DFT results

| formula | space group | case | functional | remark | result |
|---|---|---|---|---|---|
| Pb3Sn3Se4Te2 | C2/m | +2.25% shear strain between [010] and [001] | SOGGA | - | strain energy per atom 0.707 meV per atom; shearing stress 0.351 GPa |
| Ti5C2N3 | Immm, No. 71 | +1.5% biaxial strain parallel to (001) | SevenNet-0 (machine-learned potential) | - | strain energy per atom 7.095 meV per atom; direction-averaged in-plane stress σip (positive for tension) 7.571 GPa |
| Na2ScBiSe2S2 | P2/m, No. 10 | +0.5% biaxial strain parallel to (001) | SevenNet-0+D3(BJ) (machine-learned potential) | - | strain energy per atom 0.310 meV per atom; direction-averaged in-plane stress σip (positive for tension) 0.425 GPa |
| ordered In0.8Al0.2N | Cm, No. 8 | -1% biaxial strain parallel to (001) | PET-OMat-S+D3(BJ) (machine-learned potential) | - | strain energy per atom 1.860 meV per atom; direction-averaged in-plane stress σip (positive for tension) -2.062 GPa |
| CrCo7 | P4/mmm, No. 123 | -3% biaxial strain parallel to (001) | MACE-MPA-0 (machine-learned potential) | - | strain energy per atom 21.78 meV per atom; direction-averaged in-plane stress σip (positive for tension) -11.76 GPa |
| MoAs2 (molybdenum diarsenide) | C2/m, No. 12 | +3.6% (001) biaxial strain, out-of-plane dimension fixed | PET-OMAD-S (machine-learned potential) | - | strain energy per atom 38.34 meV per atom; direction-averaged in-plane stress σip (positive for tension) 9.380 GPa |
| Pb2ScBiO6 | R-3 | +1.5% uniaxial strain along [0001] | r²SCAN | - | strain energy per atom 1.144 meV per atom; applied uniaxial stress (σ > 0 for tension) 2.031 GPa |
| ordered Hf0.5Zr0.25Ti0.25O2 | C2/m, No. 12 | +1% biaxial strain parallel to (001) | MACE-MPA-0 (machine-learned potential) | - | strain energy per atom 2.192 meV per atom; direction-averaged in-plane stress σip (positive for tension) 2.825 GPa |
| CrB-type manganese monoboride | - | +1.6% biaxial strain parallel to (010) | PET-OMat-S (machine-learned potential) | - | strain energy per atom 7.095 meV per atom; direction-averaged in-plane stress σip (positive for tension) 7.917 GPa |
| stannite Cu2CdGeTe4 | - | under uniaxial strain of +2% in the [001] direction | GGA-PBEsol | - | strain energy per atom 1.255 meV per atom; applied uniaxial stress (σ > 0 for tension) 0.758 GPa |
| CoAl6Ge2 | P-6, No. 174 | under uniaxial strain of -3% in the [11-20] direction | MACE-MPA-0 (machine-learned potential) | - | strain energy per atom -0.920 meV per atom; applied uniaxial stress (σ > 0 for tension) 0.308 GPa |
| IrCu11 | P-62m | -1.5% biaxial strain in the (11-20) plane | PET-OMat-S (machine-learned potential) | - | strain energy per atom 4.020 meV per atom; direction-averaged in-plane stress σip (positive for tension) -3.608 GPa |
| TaW4MoAs6 | P3m1 | +1.6% uniaxial strain along [0001], other dimensions held | SevenNet-0 (machine-learned potential) | - | strain energy per atom 6.294 meV per atom; applied uniaxial stress (σ > 0 for tension) 6.942 GPa |
| FeSi-type cobalt monogermanide | - | +0.75% biaxial strain parallel to (111) | optPBE-vdW | - | strain energy per atom 1.105 meV per atom; direction-averaged in-plane stress σip (positive for tension) 1.946 GPa |
| HfSiO4 (hafnium(IV) silicate) | I4_1/amd, No. 141 | +1% (001) biaxial strain, out-of-plane dimension fixed | r2SCAN-L | - | strain energy per atom 2.773 meV per atom; direction-averaged in-plane stress σip (positive for tension) 4.827 GPa |
| HfPt2S2Se4 | P3m1, No. 156 | -0.8% biaxial strain parallel to (0001) | rev-vdW-DF2 | - | strain energy per atom 1.363 meV per atom; direction-averaged in-plane stress σip (positive for tension) -1.274 GPa |
| Ga2B3N5 | Cm, No. 8 | +1.5% biaxial strain parallel to (010) | GGA-PBEsol | - | strain energy per atom 7.298 meV per atom; direction-averaged in-plane stress σip (positive for tension) 10.03 GPa |
| Cu2ZnSnS4 (copper zinc tin sulphide) | I-4, No. 82 | +2.4% biaxial strain parallel to (110) | r²SCAN | - | strain energy per atom 9.455 meV per atom; direction-averaged in-plane stress σip (positive for tension) 3.210 GPa |
| Ba2LaTaO6 | C2/m, No. 12 | under uniaxial strain of -1% in the [100] direction | r²SCAN | - | strain energy per atom 0.911 meV per atom; applied uniaxial stress (σ > 0 for tension) -1.642 GPa |
| C10H8Br2F2Sb2Pt | P-1 | +2% biaxial strain in the (100) plane | rVV10 | - | strain energy per atom 0.911 meV per atom; direction-averaged in-plane stress σip (positive for tension) 0.506 GPa |
| Pt3TiTeSe7 | Cm, No. 8 | +1.6% (001) biaxial strain, out-of-plane dimension fixed | BEEF-vdW | doubtful: it relaxed to a cell whose proportions differ from the given one's by over 8% | strain energy per atom 2.002 meV per atom; direction-averaged in-plane stress σip (positive for tension) 0.839 GPa |
| Hf5Mn4Cu | P4/mmm, No. 123 | under uniaxial strain of -1.2% in the [110] direction | MACE-MPA-0 (machine-learned potential) | - | strain energy per atom 1.277 meV per atom; applied uniaxial stress (σ > 0 for tension) -2.098 GPa |
| Pd6Cu2B | Fm-3m, No. 225 | +3% (001) biaxial strain, out-of-plane dimension fixed | GGA-PBEsol | doubtful | strain energy per atom 25.98 meV per atom |
| Magnéli phase Ti9O17 | - | +1% biaxial strain parallel to (010) | HSE | - | strain energy per atom 2.441 meV per atom; direction-averaged in-plane stress σip (positive for tension) 3.660 GPa |
| Al2TaNbO8 | Cm | -3% biaxial strain in the (100) plane | SevenNet-0+D3(BJ) (machine-learned potential) | - | strain energy per atom 21.36 meV per atom; direction-averaged in-plane stress σip (positive for tension) -9.612 GPa |
| WO3 | P-421m | +3% shear strain between [110] and [001] | CHGNet 0.3.0 (machine-learned potential) | - | strain energy per atom 1.929 meV per atom; shearing stress 1.389 GPa |
| Na2CaHfTe4 | P2/m | +2% biaxial strain in the (010) plane, other dimensions held | r2SCAN+D3(BJ)-ATM | - | strain energy per atom 5.516 meV per atom; direction-averaged in-plane stress σip (positive for tension) 1.408 GPa |
| C4H5BrClN3 | P-1, No. 2 | +3% biaxial strain parallel to (001) | rVV10 | - | strain energy per atom 1.606 meV per atom; direction-averaged in-plane stress σip (positive for tension) 0.623 GPa |
| R-phase bismuth iron oxide | - | under +5.4% shear between [0001] and [11-20] | MACE-MPA-0+D3(BJ) (machine-learned potential) | - | strain energy per atom 5.688 meV per atom; shearing stress 2.603 GPa |
| hexagonal Li3Sb | P63/mmc | +1.2% biaxial strain in the (0001) plane | optB88-vdW | - | strain energy per atom 1.591 meV per atom; direction-averaged in-plane stress σip (positive for tension) 0.977 GPa |
| MoP2 | C2/m | +2.4% uniaxial strain along [001], other dimensions held | PET-OMat-S (machine-learned potential) | - | strain energy per atom 8.424 meV per atom; applied uniaxial stress (σ > 0 for tension) 7.329 GPa |
| moganite (silicon(IV) oxide) | C2/c, No. 15 | under +3% shear between [010] and [001] | BKS (force field) | doubtful | strain energy per atom 0.830 meV per atom; shearing stress 0.729 GPa |